When a Zn-on-Ga substitution paired with a Si-on-Ga substitution in CuAu-type In0.5Ga0.5As (an ordered alloy) is calculated with HSE (remark: shallow levels aren't counted), the only stable charge state is 0 e.
When dilute-limit In incorporation in η2-CuAl (C2/m) is calculated with r²SCAN (remark: it replaces Al; with a chemical potential of -0.26 eV for the replaced atom), the ΔH_sol (elemental solute reference) is 0.34 eV.